Simulation summary

Calculations on In5NP4 (space group R3m, rhombohedral) with PET-MAD-S 1.6+D3(BJ) (machine-learned potential) yield a minimum optical phonon frequency ω_min at the Γ point (imaginary modes negative) of 38.41 cm⁻¹.
Calculations on YAlCO (space group P63mc, hexagonal) with GGA-PBEsol yield a minimum optical phonon frequency ω_min at the Γ point (imaginary modes negative) of 101.8 cm⁻¹.
Calculations on V4Mo5 (space group C2/m, monoclinic) with GGA-PBEsol yield a minimum optical phonon frequency ω_min at the Γ point (imaginary modes negative) of 145.8 cm⁻¹.
Calculations on CoAg2Al2 (space group R3m, rhombohedral) with EAM (force field) yield a minimum optical phonon frequency ω_min at the Γ point (imaginary modes negative) of 46.95 cm⁻¹.
Calculations on ScCoBN (space group P4/nmm, tetragonal) with GGA-PBEsol yield a minimum optical phonon frequency ω_min at the Γ point (imaginary modes negative) of 156.7 cm⁻¹.
With SevenNet-l3i5 (machine-learned potential), we obtain for Sr3MgIn (space group Cmcm) a minimum optical phonon frequency ω_min at the Γ point (imaginary modes negative) of 29.43 cm⁻¹.
With r²SCAN, we obtain for Co4Pd (space group P-3m1) a minimum optical phonon frequency ω_min at the Γ point (imaginary modes negative) of 37.65 cm⁻¹.
Calculations on NbRhAu (space group I4mm) with PET-MAD-S 1.6 (machine-learned potential) yield a minimum optical phonon frequency ω_min at the Γ point (imaginary modes negative) of 125.8 cm⁻¹.
With GGA-PBEsol, we obtain for MgMnPd6 (space group I4mm, tetragonal) a minimum optical phonon frequency ω_min at the Γ point (imaginary modes negative) of 100.5 cm⁻¹.
Calculations on Mg2CuAs2O8 (space group P-1, triclinic) with GGA-PBEsol yield a minimum optical phonon frequency ω_min at the Γ point (imaginary modes negative) of 110.0 cm⁻¹.
Calculations on ordered WS1.4Se0.6 (space group Cm, monoclinic) with PET-OMat-S+D3(BJ) (machine-learned potential) yield a minimum optical phonon frequency ω_min at the Γ point (imaginary modes negative) of 51.96 cm⁻¹.
Calculations on Ti2MoAl (space group P4/mmm, tetragonal) with MACE-MPA-0 (machine-learned potential) yield a minimum optical phonon frequency ω_min at the Γ point (imaginary modes negative) of 146.0 cm⁻¹.
Calculations on Ca2RhIn3 (space group P63/mmc, hexagonal) with GGA-PBEsol yield a minimum optical phonon frequency ω_min at the Γ point (imaginary modes negative) of 59.01 cm⁻¹.
With GGA-PBEsol, we obtain for BeZnS2 (space group Pmn21, orthorhombic) a minimum optical phonon frequency ω_min at the Γ point (imaginary modes negative) of 83.64 cm⁻¹, a direction-averaged optical dielectric constant of 5.751 and a static refractive index n(0) averaged over directions of 2.398.
With PET-OMat-S (machine-learned potential), we obtain for MgAu8Ga2 (space group C2/m, monoclinic) a minimum optical phonon frequency ω_min at the Γ point (imaginary modes negative) of 28.66 cm⁻¹.
With PET-MAD-S 1.6 (machine-learned potential), we obtain for ordered Sr0.5Ca0.5CrO4 (space group I-4m2, tetragonal) a minimum optical phonon frequency ω_min at the Γ point (imaginary modes negative) of 45.29 cm⁻¹.